DFT results

[RPBE//rev-vdW-DF2] BHCl on the (111) surface of rhodium (remark: the same calculation in rev-vdW-DF2 missed its lab check): ΔEf (vs. BH3(g), HCl(g), H2(g)) = -1.67 eV
[optB88-vdW//rev-vdW-DF2] NH2 on the (111) surface of iridium (remark: the same calculation in rev-vdW-DF2 missed its lab check): energy of formation from NH3(g) and H2(g) = -0.47 eV
[r²SCAN+rVV10//rev-vdW-DF2] CH3CH(CH3)NCCH3* on Ni/Si-terminated NiSi(111) (remark: the same calculation in rev-vdW-DF2 missed its lab check): ΔEf (vs. CH4(g), NH3(g), H2(g)) = 3.25 eV
[rev-vdW-DF2] CH3CCH2 adsorbed on Ni-terminated δ-Ni2Si(100) (axes b < a < c) (remark: this method missed its lab check): energy of formation from CH4(g) and H2(g) = 2.32 eV
[DFT (r2SCAN)] one added water molecule (whole or as two hydroxyls) in amorphous In-Ga oxide (In:Ga = 1:2), mean over sites beside voids, Fermi level at the conduction band minimum, against water vapour (remark: a learned potential made the glass; not checked against measurements, and a related check on crystals missed; without dispersion): formation energy (charge 0, as two hydroxyls) = -1.12 eV, formation energy (charge 0, as a whole molecule) = -0.28 eV
[rev-vdW-DF2] CH3CCHCCH3* on Co/Si-terminated CoSi(100) (remark: this method missed its lab check): energy of formation from CH4(g) and H2(g) = 4.38 eV
[r²SCAN+rVV10//rev-vdW-DF2] atomic O adsorbed on Si-terminated MnP-type RhSi(011) (axes b < a < c) (remark: the same calculation in rev-vdW-DF2 missed its lab check): energy of formation from H2O(g) and H2(g) = 0.18 eV
[hybrid DFT (HSE06)] a-In-Ga-Zn-O (In:Ga:Zn = 2:2:1) containing an F_i defect, mean over 3 sites with 3 In around the defect's anion, Fermi level at the conduction band minimum, against ½F2 (remark: a learned potential made the glass; not checked against measurements): energy of formation for charge state -1 = -3.31 eV
[RPBE//rev-vdW-DF2] CH3CH on the (111) surface of platinum (remark: the same calculation in rev-vdW-DF2 missed its lab check): energy of formation from CH4(g) and H2(g) = 1.95 eV
[DFT (r2SCAN)] substitutional F at the O site in a-InGaZnO with In:Ga:Zn = 4:1:1, oxygen position formerly bound to zinc (2.02 Å) and indium (2.16, 2.16, 2.39 Å), electron chemical potential at the CBM, atomic references ½F2 and ½O2 (remark: a learned potential made the glass; not checked against measurements; one site in one model; in a larger cell the conduction band may take its electrons): energy of formation for charge state -1 = 0.59 eV
[optB88-vdW//rev-vdW-DF2] CCHC(C)CHCHCC adsorbed on Ru(0001) (remark: the same calculation in rev-vdW-DF2 missed its lab check): energy of formation from CH4(g) and H2(g) = 8.53 eV
[DD-PBE0] F on O's site in amorphous In-Ga oxide (In:Ga = 2:1), at an O site originally bonded to Ga at 1.81 Å, In at 2.14 Å, In at 2.28 Å, Fermi level at the conduction band minimum, against ½F2 and ½O2 (remark: a learned potential made the glass; not checked against measurements; one site in one model): energy of formation for charge state +1 = -1.24 eV, energy of formation for charge state -1 = 1.23 eV
[r²SCAN+rVV10//rev-vdW-DF2] Mo(OH)N adsorbate on the mixed molybdenum/nitrogen termination of beta-Mo2N(001) (remark: the same calculation in rev-vdW-DF2 missed its lab check): formation energy relative to Mo(s), NH3(g), H2O(g) and H2(g) = -0.61 eV
[DD-PBE0] N_O in low-density a-InGaZnO4 (4.75 g/cm³), O site originally coordinated by two Ga (1.86, 1.89 Å) and one In (2.23 Å), Fermi level at the CBM, referenced to ½N2 and ½O2 (remark: a learned potential made the glass; not checked against measurements, and a related check on crystals missed; one site in one model): energy of formation for charge state -1 = 2.87 eV
[HSE06 (relaxed in HSE06)] substitutional F at the O site in a-InGaZnO with In:Ga:Zn = 3:2:1, O site originally coordinated by two Ga (1.86, 1.95 Å) and one In (2.15 Å), Fermi level at the CBM, referenced to ½F2 and ½O2 (remark: a learned potential made the glass; not checked against measurements; one site in one model; includes a lasting rearrangement of the glass): energy of formation for charge state +1 = -0.97 eV
[r²SCAN+rVV10//rev-vdW-DF2] Al(CH3)3Br adsorbed at the Al-terminated γ-TiAl(110) surface (remark: the same calculation in rev-vdW-DF2 missed its lab check; the slab's lower magnetic state isn't used): formation energy relative to Al(s), HBr(g), CH4(g) and H2(g) = -0.08 eV